Computed values

LaAu3Ge in P1 by r2SCAN meta-GGA -> electronic DOS in a window of about ±0.4 eV centered on the Fermi energy 0.411 states/eV per atom
CdZn3S4 in Cm, (010) surface, 5.8 Å thick by DFT (PBEsol) -> IP 6.15 eV
CrPd5P in P4/mmm, neutral P monovacancy, vs. pure elements, 28 atoms/cell by DFT-LDA -> E_f 3.23 eV
GdPdSb, (10-10)-oriented film, t ≈ 8 Å, outermost Pd atoms replaced with Au by DFT (PBEsol) -> workfunction 4.65 eV
YbPt2 in Fd-3m, neutral Yb vacancy, 24-atom cell by r2SCAN meta-GGA (remark: doubtful) -> electronic DOS in a window of about ±0.4 eV centered on the Fermi energy 4.511 states/eV per atom
ScGa2AlN4 in Cmmm, Fe replacing Ga, 1 of 8 replaced by r²SCAN+rVV10 -> substitutional energy 0.70 eV
CuAs2Se in P3m1, two-dimensional (2D) nanosheet, 2-layer-thick film by r²SCAN+D3(BJ) -> electronic DOS in a window of about ±0.2 eV centered on the Fermi energy 0.402 states/eV per atom
Cu3S2Cl2 in I2_13 by DFT (PBEsol) -> formation energy from the elements -0.23 eV atom⁻¹
Ca3Ga3Si2TaO14 in P321 by r2SCAN meta-GGA -> calculated width of the largest electronic gap close to E_F 4.757 eV, calculated gap between the highest occupied and lowest unoccupied levels 4.757 eV
Mg4AgCu in I422, (100) surface, 6.5 Å thick by r2SCAN meta-GGA -> workfunction 3.33 eV
Al11SiAs4Sb8 in Cm by HSE06 hybrid DFT -> calculated width of the largest electronic gap close to E_F 0.455 eV, calculated gap between the highest occupied and lowest unoccupied levels 0.000 eV
Y4Mg6Si3Ge in P1 by r2SCAN meta-GGA -> formation energy from the elements -0.51 eV atom⁻¹
Zr5C2N3 in I4/mmm, (110) surface, 4.6 Å film by r2SCAN meta-GGA -> γ_surf 1.69 J/m²
Zr3Au2In in P4/mmm, Hf replacing Zr (next to 4 Au, 4 In and 4 Zr), 1 of 12 replaced by r2SCAN meta-GGA -> unit-cell parameter a 3.135 Å, unit-cell parameter c 12.40 Å, average distance from the impurity site to the 12 nearest atoms 3.071 Å, relative variation of the volume per atom -0.205 %
TiAlBr2Cl4 in P-1 by HSE06 hybrid DFT -> calculated energy band gap 2.25 eV
K2NaLiTe2 in P-4m2, neutral Na antisite on the Li site, vs. pure elements, 48 atoms/cell by r2SCAN meta-GGA -> E_f 0.09 eV
Ba2GaAsP in Pmmn, (100) surface, 8.6 Å film by r²SCAN+SOC -> IP 3.86 eV
Ta5Mo4Fe in P4/mmm, neutral Ta vacancy (site 1 of 3), 40-atom cell, from the pure elements by SevenNet-0 (machine-learned potential) -> E_f 3.18 eV
Zr4Ru in I4/m by PET-OMAD-S (machine-learned potential) -> lowest zone-center optical phonon frequency (negative if imaginary) 66.84 cm⁻¹
L21 ZrAu2In, neutral O in an interstitial position, vs. pure elements, 32 atoms/cell by r2SCAN meta-GGA -> E_f -1.19 eV
K2TlVSe4 in I-42m, (001) surface, 7.6 Å thick by HSE06 hybrid DFT -> E_vac − E_CBM 3.68 eV
RhAl4Ge in I41/amd by MACE-MPA-0 (machine-learned potential) -> mean atomic volume 17.8 Å3/atom
TiCuAg3Al in Amm2 by EAM (force field) -> highest zone-center phonon frequency of the computed cell 236.3 cm⁻¹, alloy formation enthalpy from the Cmmm parent compounds TiCu4Al and TiAg4Al 25.00 meV atom⁻¹
CoRh4PtNi2 in Cm by DFT (PBEsol) -> mean atomic volume 12.7 Å3/atom
Hg3Zn3SeTe5 in Pm, Cd substituting for Hg (site 2 of 3), 1 in 6 by r²SCAN0 -> calculated width of the largest electronic gap close to E_F 1.679 eV, calculated gap between the highest occupied and lowest unoccupied levels 1.679 eV
FeCo3Pd2 in P-3m1, (10-10) surface, 4.5 Å thick by HSE06 hybrid DFT (remark: doubtful: it includes the strain energy of another functional's geometry) -> γ_surf 1.71 J/m²
Zr4SiC2P in P-6m2 by PET-OMat-S (machine-learned potential) -> mean atomic volume 16.1 Å3/atom
Sc2GaAl5N8 in Cm, neutral Al monovacancy (site 4 of 4), vs. pure elements, 64 atoms/cell by mBEEF (remark: doubtful: it includes the strain energy of another functional's geometry) -> E_f 8.69 eV
DyAlO3 in Pnma by HISS -> maximum site-projected spin moment 4.925 μ_B; vs experiment: ordered moment 8.2 μB (for Dy, 1.5 K)
RuNi4Al5 in P4/mmm, Cd replacing Al (site 3 of 3), 1 of 20 replaced by HSE06 hybrid DFT -> substitutional energy 1.82 eV
AcCuF6 in R-3m, (11-20) surface, 3.6 Å thick by HSE06 hybrid DFT -> E_vac − E_CBM 6.66 eV
YSc3Pd8Cu4 in Immm by BEEF-vdW -> calculated energy band gap 0.00 eV